ordered AlSe0.5S0.5 in P-6m2, no. 187 by r2SCAN+D4 -> hole mass (harmonic mean over directions) 0.541 m_e
BeBrCl in Ima2, no. 46 by r2SCAN+D3(BJ) (remark: doubtful) -> hole mass (harmonic mean over directions) 3.333 m_e
Zn3SeTe2 in I-4m2, -1.2% uniaxial strain along [001] by rev-vdW-DF2 -> hole mass (harmonic mean over directions) 0.183 m_e
silicon phosphide, sheet by r2SCAN -> hole mass (harmonic mean over directions) 1.643 m_e
CdZn4S5 in I-4m2 by PBE+D3 -> hole mass (harmonic mean over directions) 0.361 m_e
KTlBr2 in P-3m1 by r2SCAN -> hole mass (harmonic mean over directions) 1.149 m_e, shear modulus (Hill average) 6.84 GPa, Young's modulus (Hill average) 18.16 GPa, elastic constant C11 22.16 GPa, elastic constant C12 14.35 GPa
PbGeSiN4 in Pm, no. 6 by PBE (remark: doubtful) -> hole mass (harmonic mean over directions) 1.520 m_e
Y2InGaO6 in P-6m2 by PBE -> hole mass (harmonic mean over directions) 1.226 m_e